r2SCAN (on a learned potential's structures, which DFT didn't relax again where its forces were small, with any size correction from that potential's own relaxations) predicts that Ca2HfO4 (Pbam) (ion: Cu, by: interstitial, directions: 1) (remark: here with no correction for the supercell's size) has a migration barrier for interstitial Cu along the easiest path of 0.439 eV.
B3LYP gives Y8ZrV7O32 (I-4) (remark: the magnetic order is undecided) a largest atomic moment of 0.15 μB and a magnetisation of 0.02 T.